Crystal & Method & Remark & Result \\
\hline
WSi2N4 on ZrS2 & r2SCAN+rVV10 with HSE06 band edges & unreliable, as it has next to no gap & barrier height for electrons going from ZrS$_{2}$ to WSi$_{2}$N$_{4}$ 2.09 eV \\
Sr$_{2}$Ru$_{3}$O$_{10}$ (10-1)/tetragonal BaTiO$_{3}$ (100) stack & r2SCAN+rVV10 with HSE06 band edges & this method failed a lab check: a barrier's change between two metals on one substrate & n-type Schottky barrier 1.74 eV; p-type Schottky barrier 1.54 eV \\